PBE+D3 predicts that a (112̄0)-oriented surface of Al₂AsBi in P3m1 (6.4 Å thick film) has a CBM depth below vacuum of 4.39 eV.

LDA gives a neutral Vac_Ta center in ZrTaC₂ in R3̄m (28-atom supercell, referenced to the pure elements) a defect formation energy of 7.06 eV.

HSE06 gives the (110) surface of zinc-blende InSb in F-43m (9.1 Å film) a CBM depth below vacuum of 3.57 eV. Experimentally, it has an electron affinity of 4.59 eV (single crystal, (110) face, photoelectric threshold minus gap).

PBE+D3 gives a (112̄0)-oriented surface of ordered AlP₀.₂As₀.₈ in R3m (8.0 Å thick film) (remark: doubtful: it includes the strain energy of another functional's geometry) a surface formation energy of 0.92 J/m².

PBEsol gives S substituting for Sb (site 2 of 2) in Ga3AsSb2 in P3m1 (1 in 8) an average DOS within approximately ±0.4 eV of the Fermi level of 0.125 states/eV per atom.

r²SCAN gives VN in Fm-3m an average DOS within approximately ±0.4 eV of the Fermi level of 0.805 states/eV per atom.

r²SCAN predicts that the (111) surface of Cs2TeI6 in Fm-3m (20.1 Å film) has a VBM depth below vacuum of 5.88 eV.

PET-OMat-S (machine-learned potential) gives Sb substituting for Si (site 2 of 6) in SnGeSi3 in R3m (1 in 18) a substitutional energy of 0.56 eV.